At the HSE06-D3//r²SCAN+rVV10 level, SiBr4(ads) on a-Al2O3, OH site density 7.2 /nm² (coverage 0.90 per nm², reacted: split into SiOHBr3 (with OH from the surface, unbound) and Br (on Al), 1 Br-Si bond opened) (remark: not checked against measurements; one small patch, and a learned potential made the glass; the surface is metastable, as it has a lower form; other products may be lower) shows a reactive adsorption energy from the gas (negative if exothermic) of -1.88 eV.
According to ωB97M-V//r²SCAN+rVV10, SiF4 adsorbed on bare monoclinic HfO2(-111) (coverage 0.76 per nm², reacted: split into SiF3 (on Hf and O) and F (on Hf), 1 Si-F bond opened) (remark: not checked against measurements; other products may be lower) has a reactive adsorption energy from the gas (negative if exothermic) of -2.50 eV.